According to LAK ΔSCF on r2SCAN geometries, an O atom (of a hydroxyl; neighbours Zn at 1.96 Å (which has 3 O), Zn at 2.16 Å (5 O), In at 2.22 Å (3 O); H at 0.984 Å; 0.98 Å from the defect) at interstitial H (charge -1; as a hydroxyl; nearest metals Zn at 2.3 Å, Zn at 2.6 Å, In at 2.9 Å, In at 3.0 Å and In at 3.3 Å) in a-InGaZnO4 at a low density of 5.24 g/cm³ (remark: a learned potential made the glass; metals trap two of the electrons, and in HSE06 such forms are almost never as stable as charge +1; without the cell's charged background, about 0.2 eV higher per unit of positive charge) has an O 1s core-level shift (CLS) from the mean O binding energy in the pristine film of 1.65 eV.

According to RPBE//rev-vdW-DF2, the dissociation of Mo(NH)(CO)3* into Mo(CO)3* and NH* on Mo/N-terminated β-Mo2N(001) (remark: this method puts whole depositions too far uphill) has a reaction energy with each species adsorbed separately of 0.40 eV.

According to scalar-relativistic r2SCAN, an isolated neutral Cr–Nb atom pair (lowest of the calculated electronic states) has an E(HOMO) at a distance of 1.2 Å of -3.06 eV, an E(HOMO) at a distance of 1.3 Å of -3.18 eV, an E(HOMO) at a distance of 1.4 Å of -3.36 eV, an E(HOMO) at a distance of 1.5 Å of -3.57 eV, an E(HOMO) at a distance of 1.6 Å of -3.48 eV and an E(HOMO) at a distance of 1.8 Å of -4.19 eV.

According to HSE06, ZrO2 in the tetragonal P42/nmc structure with Gd replacing 6.25% of the cations, charge-balanced by vacancies on 1.56% of the O sites (stress-free, Zr30Gd2O63 SQS supercell, one configuration) (remark: not checked against measurements) has a shortest axis of the pseudocubic unit cell of 5.096 angstrom, an intermediate pseudo-cubic cell parameter of 5.104 angstrom and a long-axis lattice parameter of the pseudocubic cell of 5.187 angstrom.

At the transition-state theory on r2SCAN+rVV10 level, the reaction Hf(NMe2)4 → Hf(NMe2)3* + NMe2* (Hf(NMe2)4 = tetrakis(dimethylamido)hafnium) at a full inhibitor layer of ethanol (bound by EtOH → C2H5O* + ½ H2; 5.4 per nm²), less one molecule per cell, on clean (0001) facet of Co (cell footprint 1.47 nm², gas pressure set to 10 Pa) (remark: not checked against measurements; an unconfirmed saddle; the product can fall back, so it assumes a further step that takes 1 s; the reference layer relaxed to a lower form; with estimated vibrations) shows a log10(net TOF / s⁻¹) at 150 °C, without competing reactions of -32.9, a log10(net TOF / s⁻¹) at 250 °C, without competing reactions of -30.1 and a log10(net TOF / s⁻¹) at 350 °C, without competing reactions of -28.2.

At the r²SCAN level, an As–C defect pair (As_Si–C_Si) in α-quartz silica [P3221, no. 154] (charge +1, C1 symmetry, atom: the defect's C, with 3 O as neighbours) shows a largest principal self-force constant with all other atoms frozen of 74.9 eV/Å², a middle eigenvalue of the on-site force-constant matrix with all other atoms held fixed of 71.2 eV/Å² and an on-site force constant along the softest direction (all other atoms fixed) of 16.1 eV/Å².

According to RPBE on rescaled r2SCAN geometries, the W_Cu-C_i pair in copper [Fm-3m, no. 225] (108-site supercell, pair separation 1.90 Å, 4 common host neighbors, C coordinated by 5 Cu) (remark: not checked against measurements) has an Eb (positive if bound) of 1.300 eV.

At the r2SCAN + Boltzmann transport with a constant mean free path level, LaPd2Sb2 [P4/nmm, no. 129] (DFT-r2SCAN optimised crystal structure) (remark: this method missed its lab check) shows a Hall carrier concentration nH at 295 K (from the magnitude of the mean RH) of 2.38 ×10²² cm⁻³ and a carrier Hall mobility normalised to a mean free path of 1 nm at 295 K of 1.22 cm2/V·s.

According to B3LYP-D4/C-PCM, the first intermediate in the aqueous cleavage of the Si-O bond of Si(OSiH3)3-OH (a cluster model of SiO2) by two HF (3 further explicit waters, etchant at 1 mol/L, its parts already together, associative path; at this point: adduct) has a d(Si–O) for the bond to the leaving group of 1.682 angstrom, a Si–F distance to the incoming group of 1.747 angstrom and an angle between the newly formed bond and the leaving-group bond of 89 degrees.

According to harmonic transition-state theory on r2SCAN+rVV10//rev-vdW-DF2, Zn(C2H5)Cl* → Zn(C2H5)* + Cl* on Ru(0001) (remark: the same calculation in rev-vdW-DF2 missed its lab check on barriers; no saddle, as the path falls straight to the products; a reactant or product has no intact minimum) has a log10 of the reverse rate constant in s⁻¹ at 300 °C, per site at unit coverages of 4.2.

At the ωB97M-V//r2SCAN+rVV10 level, the reaction O-H* + SiMe3(NEt2) → O-SiMe3* + HNEt2 (SiMe3(NEt2) = (diethylamino)trimethylsilane) on amorphous HfO2 with 6.7 OH per nm² (1.19 nm² cell) (remark: r2SCAN+rVV10 missed its lab check on barriers; one patch of a glass that a learned potential made; the saddle covers only part of the step) shows a ΔE‡ (from the adsorbed state) of 0.80 eV and an energy of the transition state with respect to the separated reactants of -0.35 eV.

According to transition-state theory on r2SCAN+rVV10, the reaction O-H* + MoO2Cl2 → O-MoO2Cl* + HCl at a full inhibitor layer of isopropanol (bound by iPrOH + OH* → C3H7O* + H2O; 3.6 per nm²), less one molecule per cell, on amorphous Al2O3 with 7.2 OH/nm² (cell footprint 1.11 nm², gas pressure set to 10 Pa) (remark: not checked against measurements; one patch of a glass that a learned potential made; the slab has a lower form; with estimated vibrations) has a log10 A (s⁻¹), reaction from the adsorbed state, 400 °C of 13.2 and a log10 k_fwd (k_fwd in s⁻¹, adsorbed reactant) at 400 °C of 4.8.

At the CCSD(T)//PBE0-D3(BJ) level, the gas-phase reaction Al(dmap)(CH3)2 → Al(CH3NCH2CH(CH3)O)(CH3)2 + CH3 (dmap: 1-dimethylamino-2-propoxide) (remark: not checked against measurements) shows a reaction enthalpy at 298 K of 332.1 kJ/mol.

According to r2SCAN+rVV10, the reaction Si-O + H2 → Si-H + H-O of one molecule with one Si-O bond in organosilicate glass (SiCOH) with CH2 as a quarter of its bridges (modelled as Si32C16O48H32) (mean over 3 typical bonds) (remark: this method missed its lab check on reaction energies; the glass is a bond-switching model) has a net reaction energy E_rxn (reference: molecule in vacuum and empty glass matrix, negative values favorable) of 1.78 eV.

According to r2SCAN-D4//ωB97X-D3(BJ), the RhF2⁻ + NH2⁺ ion-pair channel of gas-phase RhF2(NH2) under electron impact (remark: not checked against measurements; a ground state's spin is unsure) has a minimum energy thermochemically required for the reaction at 0 K of 10.72 eV.

At the LAK level, Nb_Al in an amorphous-Al2O3 stack between Mo(110) electrodes carrying 6.2×10¹⁴ additional O per cm² (2.1 Å from the electrode's outermost atomic layer at interface 1, bonded to 5 O, 8.9×10¹³ cm⁻²) (remark: one site in one model; not checked against measurements) shows a formation energy at the electrode's Fermi level (against bcc Nb and fcc Al) of 1.55 eV.

According to HSE06 on r2SCAN geometries, an O atom (bonded to 1 In, 1 Ga and 1 Zn at 1.81 to 2.19 Å) in amorphous In-Ga-Zn oxide (In:Ga:Zn = 5:1:6) (defect-free, quenched sample 1) (remark: such values missed their lab check; a learned potential made the glass) has a ¹⁷O quadrupole coupling constant (C_Q) of 5.23 MHz.

According to ωB97M-V//PBE0-D3(BJ), the gas-phase reaction Si(NMe2)3(OSiH3) → Si(NMe2)3 + OSiH3 (remark: not checked against measurements) has a ΔH_diss(298 K) of the bond of 589.3 kJ/mol, a ΔG_rxn at 298 K and 1 bar of 534 kJ/mol, a ΔG_rxn at 500 K and 1 bar of 495 kJ/mol and a ΔG_rxn at 700 K and 1 bar of 456 kJ/mol.

At the PBEsol ΔSCF on r2SCAN+rVV10 geometries level, a surface Al atom (bonded to 7 Al, and to 2 O of the adsorbate; 0.1 Å above the adsorbate-free surface's top heavy atom; one of 2 alike) beside reacted O3 (split into 3 × O (on Al)) on uncovered (111) face of aluminum (adsorbed at a surface density of 0.91 × 10¹⁴ per cm²) (remark: its lab check passed, but had no case like this; other products may be lower) shows an EB(Al 2p3/2) (EF = 0, calibrated to one experimental line) of 73.52 eV and an EB(Al 2p3/2) − EB(substrate Al 2p3/2) of 0.87 eV.

At the optB88-vdW//r2SCAN+rVV10 level, a full inhibitor layer of methoxytrimethylsilane (bound by SiMe3(OMe) → SiC4H11O* + ½ H2) on clean (110) facet of Mo (1.54 nm² periodic slab, molecular surface concentration 2.6 nm⁻²) (remark: r2SCAN+rVV10 missed its lab check on layers' densities and losses) shows a mean ΔE_rxn per molecule of -1.14 eV and a reaction energy of putting back the most weakly held molecule of -1.10 eV.

According to r²SCAN, a regular Ga-O bond near the interface of amorphous SiO2 on β-Ga2O3(010) (1.5 Å into the β-Ga2O3 from interface 1, total charge 0, reaction: Ga-O + H2 → Ga-H + H-O) (remark: one path at one site in one model; only H's modes are counted; not checked against measurements) has a vibrational zero-point term in the forward activation barrier for ¹H of 0.017 eV, a zero-point correction to the forward migration or reaction barrier for ²H of 0.012 eV, a ZPE correction to the reverse activation energy (H) of -0.019 eV, a zero-point energy correction to the reverse barrier for deuterium of -0.013 eV, a zero-point energy of the products minus that of the reactants, with hydrogen of 0.036 eV and a zero-point vibrational energy (ZPVE) correction to the energy of reaction, deuterium case of 0.025 eV.

According to DLPNO-CCSD(T)/CBS//B3LYP-D4 plus ωB97M-V/SMD solvation with no outer waters, the formation of [Cu(C2H7NO)(H2O)2]⁺ from [Cu(H2O)4]⁺ and C2H7NO in water with loss of 2 H2O (ligand, in any protonation state: ethanolamine) (remark: the same calculation in ωB97M-V/SMD missed its lab check; the method's mean absolute error on like measurements is 9.5 log units) has a log10 of the stability constant at 25 °C of 9.3.

At the HISS level, Si-site Ag (Ag_Si) in 4H-silicon carbide (Si(h) site, total magnetization 3 μ_B (q = 0) and 2 μ_B (q = -1)) (remark: the spin is unsure; such barriers missed their lab check, and real ones can be far lower) shows a Marcus barrier for conduction-band electron capture by the 0 charge state of 2.19 eV, a classical thermal barrier for hole capture from the 1D configuration-coordinate model, starting charge state -1 of 2.24 eV and a Marcus barrier for hole capture in charge state -1 of 1.93 eV.

According to rev-vdW-DF2 on r2SCAN+rVV10 geometries, the reaction Si-N + H2O → Si-OH + H-N of one molecule with one Si-N bond in vitreous Hf2Si2O5N2 (minimum encountered when sampling such bonds) (remark: the same calculation in r2SCAN+rVV10 missed its lab check on reaction energies; a learned potential made the glass; the search is unsure in glasses with a metal) has a net reaction energy E_rxn (reference: molecule in vacuum and empty glass matrix, negative values favorable) of -2.06 eV.

According to rev-vdW-DF2 with HSE06 band edges, O-site S (S_O) in m-zirconia (4e lattice site, 3 Zr and 1 O in the nearest-neighbour shell, mean separation 2.21 Å, formation energies referenced to the elements in their standard phases) (remark: not checked against measurements) has a defect formation enthalpy with the Fermi energy at midgap of 4.74 eV and a stable charge state q at midgap EF of 0.00 e.

According to PBEsol, a Ga interstitial (Ga_i) in wurtzite aluminum nitride [P63mc, no. 186] (most stable configuration on the diffusion path) (remark: a rival form or path lies close; not checked against measurements) has a ΔV_rel (q = +3, EF = EV) of 11.9 Å^3 and a trace of the relaxation volume tensor for q = +3, EF at the CBM of 31.7 Å^3.

At the HSE06 level, W on Al's site in GaAl7N8 [Cm] (an ordered alloy, on the 4b site with 4 N neighbours at a mean 1.89 Å) shows a nearest-neighbour distance dNN of W (neighbour: N), charge +3 of 1.86 angstrom, an off-center distance of the W dopant, charge state +3 of 0.04 angstrom, a nearest-neighbour distance dNN of W (neighbour: N), charge +2 of 1.89 angstrom, an off-center distance of the W dopant, charge state +2 of 0.11 angstrom, a nearest-neighbour distance dNN of W (neighbour: N), charge +1 of 1.97 angstrom and an off-center distance of the W dopant, charge state +1 of 0.19 angstrom.

According to r2SCAN-D4//ωB97X-D3(BJ), the gas-phase ion-pair formation e⁻ + TeOF → TeO⁺ + F⁻ + e⁻ (remark: not checked against measurements) has a minimum energy thermochemically required for the reaction at 0 K of 9.88 eV.

According to rev-vdW-DF2, Sc(CH3NC(CH3)NCH2) adsorbed on Sc/Si-terminated ScSi(010) (axes c < a < b) has an adsorbate Sc–C bond length of 2.54 angstrom and a d(C–C) in the adsorbate of 1.49 angstrom.

According to DD-r2SCAN + one-dimensional multiphonon theory with HSE06 coupling, C on Si's site next to a vacancy of Si in diamond cubic Si [Fd-3m] (net spin 1 μB at charge +1 and 0 μB at charge 0) (remark: the spin is unsure; may be a broken-symmetry spin state; such values missed their lab check badly, and real capture can be far faster) has a hole-capture cross section of the 0 charge state at 300 K, direct multiphonon process of 4e-14 cm².

At the r2SCAN+rVV10 level, the reaction SiH4(g) → SiH3* + H* (dissociative adsorption; SiH3 goes to the P atom and H to the In atom) at two top atoms that surface each other across a trough (bare In and bare P) on clean InP(110) surface (calculated in a cell of 1.47 square nanometers) shows a ZPVE correction to ΔE‡ referenced to the adsorbed reactants of -0.02 eV, a zero-point energy correction to the transition-state energy relative to the separated reactants of 0.01 eV, a zero-point correction to the adsorption energy of the unreacted molecule of 0.03 eV and a zero-point correction to the reaction energy (from the separated reactants to the product) of 0.01 eV.

At the r2SCAN+rVV10//rev-vdW-DF2 level, an adlayer of CO on Si-terminated tetragonal MoSi2(112) (1.24 nm² cell) (remark: not checked against measurements; at best metastable in rev-vdW-DF2; lies above a mixture of thinner and denser layers in rev-vdW-DF2) shows a coverage-averaged adsorption energy at 12.9/nm², per adsorbate, negative when stable of -0.44 eV.